* the gas-phase dissociation SbCl2(OSiMe3) → SbCl(OSiMe3) + Cl: r2SCAN-D4//ωB97X-D3(BJ) (remark: not checked against measurements) bond dissociation energy (BDE) at 0 K 3.55 eV
* gas-phase dissociation Ti(OMe)4(NHMe2) → Ti(OMe)3(NHMe2) + OCH3: PBE0-D3(BJ)//ωB97X-D3(BJ) (remark: not checked against measurements) bond dissociation energy (BDE) at 0 K 3.67 eV
* gas-phase dissociation LaEt2(NH2) → LaEt(NH2) + C2H5: ωB97M-V//ωB97X-D3(BJ) (remark: not checked against measurements) bond dissociation energy (BDE) at 0 K 2.66 eV
* the gas-phase dissociation ScCl2(NMe2) → ScCl(NMe2) + Cl: PBE0-D3(BJ)//ωB97X-D3(BJ) (remark: not checked against measurements) bond dissociation energy (BDE) at 0 K 5.32 eV
* the gas-phase dissociation Ru(CO)2(tBu-dad) → Ru(CO)2 + tBu-dad, tBu-dad: 1,4-di-tert-butyl-1,4-diazabutadiene: PBE0-D3(BJ)//ωB97X-D3(BJ) (remark: not checked against measurements; a ground state's spin is unsure) bond dissociation energy (BDE) at 0 K 2.96 eV
* the gas-phase dissociation AsMe2(OSiMe3) → AsMe(OSiMe3) + CH3: r2SCAN-D4//ωB97X-D3(BJ) (remark: not checked against measurements) bond dissociation energy (BDE) at 0 K 2.49 eV
* loss of H2O from Ni(CO)3(OH2) to give Ni(CO)3 in the gas phase: CCSD(T)//ωB97X-D3(BJ) (remark: not checked against measurements; some of this molecule's thresholds have a large triples correction) bond dissociation energy (BDE) at 0 K 0.33 eV
* gas-phase dissociation BMe2(CH2Ph) → BMe(CH2Ph) + CH3: B2GP-PLYP-D3(BJ)//ωB97X-D3(BJ) (remark: not checked against measurements) bond dissociation energy (BDE) at 0 K 4.35 eV
* gas-phase dissociation Zr(NMe2)3(SMe) → Zr(NMe2)3 + SMe: B2GP-PLYP-D3(BJ)//ωB97X-D3(BJ) (remark: not checked against measurements) bond dissociation energy (BDE) at 0 K 3.95 eV
* gas-phase dissociation Pt(OH)(acac) → Pt(OH) + acac, acac: acetylacetonato: B2GP-PLYP-D3(BJ)//ωB97X-D3(BJ) (remark: not checked against measurements) bond dissociation energy (BDE) at 0 K 3.58 eV
* the gas-phase dissociation SnMe3(GeH3) → SnMe3 + GeH3: CCSD(T)//ωB97X-D3(BJ) (remark: not checked against measurements) bond dissociation energy (BDE) at 0 K 2.83 eV
* gas-phase dissociation CrO2(OiPr)2 → CrO(OiPr)2 + O: ωB97M-V//ωB97X-D3(BJ) (remark: not checked against measurements; the double hybrid and the other functionals disagree) bond dissociation energy (BDE) at 0 K 4.04 eV
* F atom loss from gaseous OsO3F2 to form OsO3F: CCSD(T)//ωB97X-D3(BJ) (remark: not checked against measurements; some of this molecule's thresholds have a large triples correction) bond dissociation energy (BDE) at 0 K 3.21 eV
* gas-phase dissociation MgCp(SiH3) → Mg(SiH3) + Cp: B2GP-PLYP-D3(BJ)//ωB97X-D3(BJ) (remark: not checked against measurements) bond dissociation energy (BDE) at 0 K 3.65 eV
* gas-phase dissociation MnCp(CO)(PH3) → Mn(CO)(PH3) + Cp: ωB97M-V//ωB97X-D3(BJ) (remark: not checked against measurements; a ground state's spin is unsure) bond dissociation energy (BDE) at 0 K 3.85 eV
* gas-phase dissociation SiMe2(OtBu) → SiMe(OtBu) + CH3: CCSD(T)//ωB97X-D3(BJ) (remark: not checked against measurements) bond dissociation energy (BDE) at 0 K 2.17 eV